Simulation summary

NiGe64 (space group R-3m), interstitial C by DFT-r2SCAN (remark: with the framework broken) => E_bind (single C interstitial) -3.59 eV
Ni₂Cu (space group I4/mmm, no. 139), C at an interstitial site by DFT-r2SCAN => E_bind (single C interstitial) -0.73 eV, relaxation volume of one C interstitial 6.9 Å^3, change in total magnetic moment of the cell on adding one C atom 3 μ_B
orthorhombic PdGe, C at an interstitial site by DFT-r2SCAN => E_bind (single C interstitial) -3.68 eV, relaxation volume of one C interstitial 12.6 Å^3, change in total magnetic moment of the cell on adding one C atom 0.00 μ_B
La3Ni2Cu3 (space group Cmcm), interstitial C by DFT-r2SCAN => E_bind (single C interstitial) -0.84 eV, relaxation volume of one C interstitial 3.1 Å^3, change in total magnetic moment of the cell on adding one C atom 0.00 μ_B
CrP₂ (space group C2/m, no. 12), C at an interstitial site by DFT-r2SCAN (remark: in a cell of 18 atoms) => E_bind (single C interstitial) -3.07 eV, relaxation volume of one C interstitial 14.7 Å^3
zinc-blende CdS (space group F-43m, no. 216), C at an interstitial site by DFT-r2SCAN => E_bind (single C interstitial) -5.05 eV, relaxation volume of one C interstitial 15.9 Å^3, change in total magnetic moment of the cell on adding one C atom 2 μ_B
Co₂₈Al (space group I-43m, no. 217), C at an interstitial site by DFT-r2SCAN => E_bind (single C interstitial) -1.27 eV, relaxation volume of one C interstitial 4.9 Å^3, change in total magnetic moment of the cell on adding one C atom -1 μ_B
Ti₂NbSn (space group Cmcm, no. 63), C at an interstitial site by DFT-r2SCAN => E_bind (single C interstitial) 1.44 eV, relaxation volume of one C interstitial 7.1 Å^3, change in total magnetic moment of the cell on adding one C atom 0.00 μ_B
Zr3GeN2 (space group P63/mmc), interstitial C by DFT-r2SCAN => E_bind (single C interstitial) -1.27 eV, relaxation volume of one C interstitial 6.8 Å^3, change in total magnetic moment of the cell on adding one C atom 0.00 μ_B
Co₄Ni₃ (space group P6₃/m, no. 176), C at an interstitial site by DFT-r2SCAN => E_bind (single C interstitial) -1.40 eV, relaxation volume of one C interstitial 7.8 Å^3, change in total magnetic moment of the cell on adding one C atom -1.04 μ_B
HfNb₃C₄ (space group Pm-3m, no. 221), C self-interstitial by DFT-r2SCAN => E_bind (single C interstitial) -4.14 eV, relaxation volume of one C interstitial 9.5 Å^3, change in total magnetic moment of the cell on adding one C atom 0.00 μ_B
ZrNbAl₆ (space group P4/mmm, no. 123), C at an interstitial site by DFT-r2SCAN => E_bind (single C interstitial) -1.22 eV, relaxation volume of one C interstitial 6.7 Å^3, change in total magnetic moment of the cell on adding one C atom 0.00 μ_B
Fe₂₁Al₂B₆ (space group Fm-3m, no. 225), C at an interstitial site by DFT-r2SCAN => E_bind (single C interstitial) -1.27 eV, relaxation volume of one C interstitial 3.4 Å^3, change in total magnetic moment of the cell on adding one C atom 0.28 μ_B
HfAl₄C₄ (space group P-3m1, no. 164), C self-interstitial by DFT-r2SCAN => E_bind (single C interstitial) -2.78 eV, relaxation volume of one C interstitial 11.8 Å^3, change in total magnetic moment of the cell on adding one C atom 0.00 μ_B
Fe5Ge (space group P-3m1), interstitial C by DFT-r2SCAN => E_bind (single C interstitial) -1.31 eV, relaxation volume of one C interstitial 4.9 Å^3, change in total magnetic moment of the cell on adding one C atom -1.87 μ_B
InN (space group F-43m), interstitial C by DFT-r2SCAN => E_bind (single C interstitial) -3.62 eV, relaxation volume of one C interstitial 20.1 Å^3, change in total magnetic moment of the cell on adding one C atom 0.99 μ_B